First-principles data

| Compound | Case | Theory | Remark | Result |
|---|---|---|---|---|
| bcc Mo(110) / P-3m1 Pt2Al3(11-20) junction | stacking from bottom to top, 11:2 coincidence cell, strain ≤ 0.6%, close-packed rows rotated by 9° from one crystal to the next | PBEsol | the same calculation in r2SCAN missed its lab check; an idealized interface | W_adh, Pt2Al3 on Mo 3.39 J/m² |
| perfect crystal of hcp Ru | mode I loading normal to (10-12) at 0 K, fixed cross-section, no shear, slip suppressed by the minimum cell size, tension positive | RPBE | - | normal stress σ at a strain of 14.25% 35.4 GPa; normal stress σ at a strain of 15% 35.1 GPa; normal stress σ at a strain of 18% 33.5 GPa; normal stress σ at a strain of 21% 32.8 GPa |
| aqueous conversion of [Sc(OH)4(H2O)2]⁻ (distorted octahedral, singlet) to [Sc(OH)4(H2O)]⁻ (trigonal bipyramidal, singlet) | H₂O(l) used to balance the equation | PBE0-D3(BJ)/SMD//B3LYP-D4 with no outer waters | not checked against measurements | Gibbs energy change under standard-state conditions at 25 °C -16.3 kJ mol⁻¹ |
| InGaZnO4 in the amorphous phase | H atom (neighbours Ga at 1.65 Å (which has 3 O), Zn at 1.72 Å (3 O); nearest O at 2.75 and 2.85 Å) at an O vacancy holding one H (charge 0; as H on metal; the missing O was bonded to 1 Ga and 2 Zn; nearest metals Ga at 1.7 Å, Zn at 2.1 Å, In at 2.6 Å, Zn at 3.0 Å and Zn at 3.4 Å) | r²SCAN | a learned potential made the glass; this form is never the stable one in HSE06 | spin-up minus spin-down s-electron count in the atomic PAW sphere 0.008 electrons |